First-principles data

Compound  Symmetry  System  Method  Remark  Result
Pd2PtGe2  Cmc21  (100) surface, 5.7 Å film  hybrid DFT (HSE06)  doubtful  density of states within about 0.2 eV of the Fermi energy 0.393 states/eV per atom
Al1 In2 Sc5 (100)  #139  4.5 Å film  DFT (PBEsol)  -  density of states within about 0.2 eV of the Fermi energy 1.537 states/eV per atom
Nb1 Pd2  -  film with its surfaces parallel to the (110) planes, about 9 Å thick, with Ta for the outermost Nb  HSE12s  -  density of states within about 0.2 eV of the Fermi energy 0.558 states/eV per atom
La2 Rh1  -  film with its surfaces parallel to the (11-20) planes, about 8 Å thick, with Y for the outermost La  DFT (r2SCAN)  -  density of states within about 0.2 eV of the Fermi energy 1.102 states/eV per atom
Ag1 Au2 In1 (100)  #119  10.2 Å film  DFT (PBEsol)  doubtful  density of states within about 0.2 eV of the Fermi energy 0.291 states/eV per atom
CrTaC2  P4/mmm  (110) surface, 6.5 Å film  hybrid DFT (HSE06)  -  density of states within about 0.2 eV of the Fermi energy 0.232 states/eV per atom; spin polarization near EF 54.34 %; max. atomic spin moment ms 2.631 Bohr magnetons
Se6 Ta1 Zr2  #148  2D slab, 1 layer  HISS+SOC  doubtful: the average over energy may be far from the value at the Fermi level itself, and can even change the other way  density of states within about 0.2 eV of the Fermi energy 0.331 states/eV per atom
Heusler NbNi2Ga (110)  -  6.3 Å film  vdW-DF-cx  -  density of states within about 0.2 eV of the Fermi energy 0.950 states/eV per atom
Ag2 Rh1 Sr4  -  film with its surfaces parallel to the (110) planes, about 13 Å thick (on the ordered crystal's own axes), with Ca for the outermost Sr  DFT (r2SCAN)  -  density of states within about 0.2 eV of the Fermi energy 0.630 states/eV per atom
NbSnSe4  C2/m  -  DFT (r2SCAN)  -  density of states within about 0.2 eV of the Fermi energy 0.411 states/eV per atom
Al4 Cu1 Ni5  #123  -  DFT-LDA  doubtful  density of states within about 0.2 eV of the Fermi energy 0.482 states/eV per atom
Pt1 Ta1 Zn2 (110)  #99  6.0 Å film  DFT (PBEsol)  -  density of states within about 0.2 eV of the Fermi energy 0.481 states/eV per atom